Calculated properties

According to rev-vdW-DF2, a 5-atom ruthenium cluster supported on fluorinated α-Al$_2$O$_3$(0001) at a bridging fluorine coverage of 15.3 nm⁻² (most favorable adsorption geometry found, cluster unreacted with the surface) (remark: the same calculation in r2SCAN+rVV10 missed its lab check) has an energy per atom to break the cluster up completely into isolated adatoms on the surface of 3.52 eV, a ΔE for detaching one adatom to infinite separation on the surface of 4.77 eV, an excess energy per atom relative to the bulk metal of 3.51 eV, an average binding energy per atom of the supported cluster, free-atom reference (positive = bound) of 3.64 eV and a dissociation energy into adsorbed 3-atom and 2-atom clusters of 5.77 eV. According to HSE06+D3(BJ)//r²SCAN+rVV10, a cluster of 4 Zn atoms on a WS$_2$ monolayer (most favorable adsorption geometry found, cluster unreacted with the surface) (remark: the same calculation in r2SCAN+rVV10 missed its lab check) has an energy per atom to break the cluster up completely into isolated adatoms on the surface of 0.07 eV, an average binding energy per atom of the supported cluster, free-atom reference (positive = bound) of 0.46 eV and a dissociation energy into adsorbed 2-atom and 2-atom clusters of 0.47 eV. According to HSE06+D3(BJ)//r²SCAN+rVV10, a 6-atom Co cluster on α-cristobalite SiO2(101) with 2.4 OSiMe3 and 2.4 OH per nm² (lowest form found, unreacted with the surface) (remark: the same calculation in r2SCAN+rVV10 missed its lab check; may include a change of the surface itself; an atom lies within the surface; includes the cost of raising sunken adatoms to the surface; rests on an intact structure that is metastable against reacting with the surface) has an energy per atom to break the cluster up completely into isolated adatoms on the surface of 1.14 eV. At the rev-vdW-DF2 level, 4-atom Bi cluster on clean Ge(100), p(2×2) asymmetric-dimer reconstruction (most favorable adsorption geometry found, cluster unreacted with the surface) (remark: the same calculation in r2SCAN+rVV10 missed its lab check; may include a change of the surface itself) shows an energy per atom to break the cluster up completely into isolated adatoms on the surface of 0.58 eV and a ΔE for detaching one adatom to infinite separation on the surface of 0.97 eV. According to GGA-PBEsol, a 2-atom Re cluster on bare InP(110) (lowest form found, including any reaction with the surface) (remark: the same calculation in r2SCAN+rVV10 missed its lab check; may include a change of the surface itself; an atom lies within the surface; it reacts with the surface, and a lower structure may well be missing) has an energy per atom to break the cluster up completely into isolated adatoms on the surface of 1.13 eV, an excess energy per atom relative to the bulk metal of 2.03 eV and an average binding energy per atom of the supported cluster, free-atom reference (positive = bound) of 6.76 eV. According to r²SCAN+rVV10, cluster of 4 Mg atoms on Ti(0001) (most favorable adsorption geometry found, cluster unreacted with the surface) (remark: this method missed its lab check; a larger cell may hold a lower, longer shape; the slab's magnetism may be an artefact) has an energy per atom to break the cluster up completely into isolated adatoms on the surface of -0.08 eV, a ΔE for detaching one adatom to infinite separation on the surface of -0.11 eV, an excess energy per atom relative to the bulk metal of -0.24 eV and an average binding energy per atom of the supported cluster, free-atom reference (positive = bound) of 2.06 eV. At the RPBE level, a supported Sb_2 cluster on Mo(110) with a half-monolayer (2×1) adlayer of O in 3-fold hollows (lowest-energy configuration found, surface reaction allowed) (remark: the same calculation in r2SCAN+rVV10 missed its lab check; it reacts with the surface, and a lower structure may well be missing) shows an energy per atom to break the cluster up completely into isolated adatoms on the surface of 0.29 eV and an average binding energy per atom of the supported cluster, free-atom reference (positive = bound) of 2.83 eV. At the r²SCAN+rVV10 level, cluster of 4 Re atoms on Ir(111) (most favorable adsorption geometry found, cluster unreacted with the surface) (remark: this method missed its lab check) shows an energy per atom to break the cluster up completely into isolated adatoms on the surface of 0.87 eV, a ΔE for detaching one adatom to infinite separation on the surface of 1.14 eV, an excess energy per atom relative to the bulk metal of 1.54 eV, an average binding energy per atom of the supported cluster, free-atom reference (positive = bound) of 6.42 eV and a dissociation energy into adsorbed 2-atom and 2-atom clusters of 2.10 eV. At the GGA-PBEsol level, a cluster of 4 Zn atoms on a MoSe$_2$ monolayer (most favorable adsorption geometry found, cluster unreacted with the surface) (remark: the same calculation in r2SCAN+rVV10 missed its lab check) shows an energy per atom to break the cluster up completely into isolated adatoms on the surface of 0.32 eV, a ΔE for detaching one adatom to infinite separation on the surface of 0.45 eV, an excess energy per atom relative to the bulk metal of 1.08 eV, an average binding energy per atom of the supported cluster, free-atom reference (positive = bound) of 0.50 eV and a dissociation energy into adsorbed 2-atom and 2-atom clusters of 0.76 eV. According to r²SCAN+rVV10, a 5-atom Zn cluster on bare Ta-terminated θ-TaN(0001) (most favorable adsorption geometry found, cluster unreacted with the surface) (remark: this method missed its lab check; a larger cell may hold a lower, longer shape; the program warned about an electronic state; the slab's magnetism may be an artefact) has an energy per atom to break the cluster up completely into isolated adatoms on the surface of -0.01 eV, a ΔE for detaching one adatom to infinite separation on the surface of 0.14 eV, an excess energy per atom relative to the bulk metal of -0.57 eV, an average binding energy per atom of the supported cluster, free-atom reference (positive = bound) of 2.26 eV and a dissociation energy into adsorbed 3-atom and 2-atom clusters of 0.14 eV. At the rev-vdW-DF2 level, palladium cluster (n = 6) on a bare GaAs(110) substrate (most favorable adsorption geometry found, cluster unreacted with the surface) (remark: the same calculation in r2SCAN+rVV10 missed its lab check; an atom lies within the surface; a larger cell may hold a lower, longer shape; rests on an intact structure that is metastable against reacting with the surface) shows an energy per atom to break the cluster up completely into isolated adatoms on the surface of 0.03 eV, an excess energy per atom relative to the bulk metal of 0.41 eV, an average binding energy per atom of the supported cluster, free-atom reference (positive = bound) of 3.61 eV and a dissociation energy into adsorbed 3-atom and 3-atom clusters of 0.40 eV. At the r²SCAN+rVV10 level, In_6/β-Si$_3$N$_4$(0001) (bare surface) (most favorable adsorption geometry found, cluster unreacted with the surface) (remark: this method missed its lab check; the surface is metastable, as it has a lower form) shows an energy per atom to break the cluster up completely into isolated adatoms on the surface of 0.39 eV, a ΔE for detaching one adatom to infinite separation on the surface of 0.93 eV, an average binding energy per atom of the supported cluster, free-atom reference (positive = bound) of 3.49 eV, a dissociation energy into adsorbed 4-atom and 2-atom clusters of 0.89 eV and a dissociation energy into adsorbed 3-atom and 3-atom clusters of 1.91 eV. According to GGA-PBEsol, Re_6 on monolayer h-BN (most favorable adsorption geometry found, cluster unreacted with the surface) (remark: the same calculation in r2SCAN+rVV10 missed its lab check) has an energy per atom to break the cluster up completely into isolated adatoms on the surface of 5.13 eV, a ΔE for detaching one adatom to infinite separation on the surface of 7.87 eV, an excess energy per atom relative to the bulk metal of 3.55 eV, an average binding energy per atom of the supported cluster, free-atom reference (positive = bound) of 5.23 eV, a dissociation energy into adsorbed 4-atom and 2-atom clusters of 8.93 eV and a dissociation energy into adsorbed 3-atom and 3-atom clusters of 9.86 eV. At the GGA-PBEsol level, a 3-atom Al cluster on bare GaN(10-10) (lowest form found, unreacted with the surface) (remark: the same calculation in r2SCAN+rVV10 missed its lab check; the intact adatom is only metastable) shows an energy per atom to break the cluster up completely into isolated adatoms on the surface of 0.52 eV and a ΔE for detaching one adatom to infinite separation on the surface of 0.75 eV. At the GGA-PBEsol level, Sn_2/CH$_3$–Si(111) (one CH$_3$ on each top-layer Si atom) (most favorable adsorption geometry found, cluster unreacted with the surface) (remark: the same calculation in r2SCAN+rVV10 missed its lab check) shows an energy per atom to break the cluster up completely into isolated adatoms on the surface of 1.13 eV and a ΔE for detaching one adatom to infinite separation on the surface of 2.26 eV. According to r²SCAN+rVV10, a 5-atom iridium nucleus on the clean monoclinic ZrO$_2$($\bar{1}$11) surface (most favorable adsorption geometry found, cluster unreacted with the surface) (remark: this method missed its lab check; rests on an intact structure that is metastable against reacting with the surface) has an energy per atom to break the cluster up completely into isolated adatoms on the surface of 1.98 eV, a ΔE for detaching one adatom to infinite separation on the surface of 2.62 eV and a dissociation energy into adsorbed 3-atom and 2-atom clusters of 2.88 eV. At the rev-vdW-DF2 level, a 6-atom Mo cluster on bare monoclinic WO3(001) (lowest form found, unreacted with the surface) (remark: the same calculation in r2SCAN+rVV10 missed its lab check; an atom lies within the surface; includes the cost of raising sunken adatoms to the surface; rests on an intact structure that is metastable against reacting with the surface) shows an energy per atom to break the cluster up completely into isolated adatoms on the surface of -0.14 eV and a ΔE for detaching one adatom to infinite separation on the surface of -0.12 eV. According to r²SCAN+rVV10, a 3-atom Re cluster on W(110), with half a layer of O in threefold hollows (2×1) (lowest form found, including any reaction with the surface) (remark: this method missed its lab check; it reacts with the surface, and a lower structure may well be missing) has an energy per atom to break the cluster up completely into isolated adatoms on the surface of 1.53 eV, an excess energy per atom relative to the bulk metal of 1.68 eV and an average binding energy per atom of the supported cluster, free-atom reference (positive = bound) of 6.28 eV. At the GGA-PBEsol level, a 5-atom Pd cluster on TiN(111), with a full layer of F in the places of the next N (lowest form found, unreacted with the surface) (remark: the same calculation in r2SCAN+rVV10 missed its lab check; rests on an intact structure that is metastable against reacting with the surface; an idealized termination) shows an energy per atom to break the cluster up completely into isolated adatoms on the surface of 1.13 eV, a ΔE for detaching one adatom to infinite separation on the surface of 1.58 eV, an excess energy per atom relative to the bulk metal of 2.32 eV and an average binding energy per atom of the supported cluster, free-atom reference (positive = bound) of 2.12 eV. At the r²SCAN+rVV10 level, antimony cluster (n = 3) on a bare RuO$_2$(110) substrate (most favorable adsorption geometry found, cluster unreacted with the surface) (remark: this method missed its lab check; the slab's magnetism may be an artefact) shows an energy per atom to break the cluster up completely into isolated adatoms on the surface of 0.38 eV, a ΔE for detaching one adatom to infinite separation on the surface of 0.40 eV and an average binding energy per atom of the supported cluster, free-atom reference (positive = bound) of 3.27 eV. At the GGA-PBEsol level, a cluster of 6 Pd atoms on a MoTe$_2$ monolayer (most favorable adsorption geometry found, cluster unreacted with the surface) (remark: the same calculation in r2SCAN+rVV10 missed its lab check) shows an energy per atom to break the cluster up completely into isolated adatoms on the surface of 0.24 eV, a ΔE for detaching one adatom to infinite separation on the surface of 0.49 eV, an excess energy per atom relative to the bulk metal of 1.25 eV and an average binding energy per atom of the supported cluster, free-atom reference (positive = bound) of 3.19 eV. According to r²SCAN+rVV10, the Mn_6 cluster on the clean wurtzite ZnO(10$\bar{1}$0) surface (most favorable adsorption geometry found, cluster unreacted with the surface) (remark: this method missed its lab check; the intact adatom is only metastable; a larger cell may hold a lower, longer shape) has an energy per atom to break the cluster up completely into isolated adatoms on the surface of 0.22 eV and a ΔE for detaching one adatom to infinite separation on the surface of 0.19 eV. According to GGA-PBEsol, a cluster of 4 bismuth atoms on hydroxylated monoclinic HfO$_2$($\bar{1}$11) with 2.3 terminal OH per nm² and 2.3 bridging OH per nm² (most favorable adsorption geometry found, cluster unreacted with the surface) (remark: the same calculation in r2SCAN+rVV10 missed its lab check) has an energy per atom to break the cluster up completely into isolated adatoms on the surface of 1.79 eV, a ΔE for detaching one adatom to infinite separation on the surface of 2.89 eV, an average binding energy per atom of the supported cluster, free-atom reference (positive = bound) of 2.51 eV and a dissociation energy into adsorbed 2-atom and 2-atom clusters of 2.36 eV. According to rev-vdW-DF2, a cluster of 6 Nb atoms on a single layer of 1T-HfS$_2$ (most favorable adsorption geometry found, cluster unreacted with the surface) (remark: the same calculation in r2SCAN+rVV10 missed its lab check; rests on an intact structure that is metastable against reacting with the surface) has an energy per atom to break the cluster up completely into isolated adatoms on the surface of 0.42 eV, a ΔE for detaching one adatom to infinite separation on the surface of 0.85 eV, an excess energy per atom relative to the bulk metal of 1.70 eV and a dissociation energy into adsorbed 4-atom and 2-atom clusters of 1.35 eV. At the GGA-PBEsol level, cluster of 4 Pd atoms on Al(111) (most favorable adsorption geometry found, cluster unreacted with the surface) (remark: the same calculation in r2SCAN+rVV10 missed its lab check; a larger cell may hold a lower, longer shape; rests on an intact structure that is metastable against reacting with the surface) shows an energy per atom to break the cluster up completely into isolated adatoms on the surface of 0.20 eV, a ΔE for detaching one adatom to infinite separation on the surface of 0.29 eV, an excess energy per atom relative to the bulk metal of -0.43 eV, an average binding energy per atom of the supported cluster, free-atom reference (positive = bound) of 4.87 eV and a dissociation energy into adsorbed 2-atom and 2-atom clusters of 0.43 eV. At the r²SCAN+rVV10 level, a cluster of 4 Fe atoms on the clean rutile TiO$_2$(110) surface (most favorable adsorption geometry found, cluster unreacted with the surface) (remark: this method missed its lab check; depends on the slab's thickness) shows an energy per atom to break the cluster up completely into isolated adatoms on the surface of 0.49 eV, a ΔE for detaching one adatom to infinite separation on the surface of 0.79 eV, an excess energy per atom relative to the bulk metal of 1.57 eV, an average binding energy per atom of the supported cluster, free-atom reference (positive = bound) of 3.32 eV and a dissociation energy into adsorbed 2-atom and 2-atom clusters of 0.78 eV. According to r²SCAN+rVV10, a 2-atom Bi cluster on Ag(111) (lowest form found, unreacted with the surface) (remark: this method missed its lab check) has an energy per atom to break the cluster up completely into isolated adatoms on the surface of 0.22 eV, a ΔE for detaching one adatom to infinite separation on the surface of 0.44 eV and an average binding energy per atom of the supported cluster, free-atom reference (positive = bound) of 2.65 eV. At the RPBE level, a 3-atom Bi cluster on bare CoSi2(111), ending in a Si-Co-Si trilayer (lowest form found, unreacted with the surface) (remark: the same calculation in r2SCAN+rVV10 missed its lab check; a larger cell may hold a lower, longer shape) shows an energy per atom to break the cluster up completely into isolated adatoms on the surface of -0.20 eV, a ΔE for detaching one adatom to infinite separation on the surface of 0.08 eV and an average binding energy per atom of the supported cluster, free-atom reference (positive = bound) of 2.92 eV. At the rev-vdW-DF2 level, cluster of 4 Re atoms on freestanding single-layer MoS$_2$ with one S vacancy per 16 top-layer S sites (most favorable adsorption geometry found, cluster unreacted with the surface) (remark: the same calculation in r2SCAN+rVV10 missed its lab check; each separated part has a vacancy of its own; rests on an intact structure that is metastable against reacting with the surface) shows an energy per atom to break the cluster up completely into isolated adatoms on the surface of 0.89 eV, a ΔE for detaching one adatom to infinite separation on the surface of 2.56 eV and a dissociation energy into adsorbed 2-atom and 2-atom clusters of 2.68 eV. At the GGA-PBEsol level, an adsorbed Mn 4-mer on O-modified Ru(0001) (2×2 adlayer, θ = 1/4, hcp threefold sites) (most favorable adsorption geometry found, cluster unreacted with the surface) (remark: the same calculation in r2SCAN+rVV10 missed its lab check; a larger cell may hold a lower, longer shape; rests on an intact structure that is metastable against reacting with the surface) shows an energy per atom to break the cluster up completely into isolated adatoms on the surface of 0.40 eV, a ΔE for detaching one adatom to infinite separation on the surface of 0.55 eV, an average binding energy per atom of the supported cluster, free-atom reference (positive = bound) of 3.89 eV and a dissociation energy into adsorbed 2-atom and 2-atom clusters of 0.70 eV. At the RPBE level, a cluster of 2 niobium atoms on bare NiSi(010), Pnma setting with b the shortest axis (lowest-energy configuration found, surface reaction allowed) (remark: the same calculation in r2SCAN+rVV10 missed its lab check; may include a change of the surface itself; it reacts with the surface, and a lower structure may well be missing; the thin slab distorts; the surface is metastable, as it has a lower form) shows an energy per atom to break the cluster up completely into isolated adatoms on the surface of -0.01 eV. At the RPBE level, cluster of 4 Pd atoms on Rh(111) (most favorable adsorption geometry found, cluster unreacted with the surface) (remark: the same calculation in r2SCAN+rVV10 missed its lab check; a larger cell may hold a lower, longer shape) shows an energy per atom to break the cluster up completely into isolated adatoms on the surface of 0.22 eV, a ΔE for detaching one adatom to infinite separation on the surface of 0.35 eV, an average binding energy per atom of the supported cluster, free-atom reference (positive = bound) of 2.91 eV and a dissociation energy into adsorbed 2-atom and 2-atom clusters of 0.50 eV.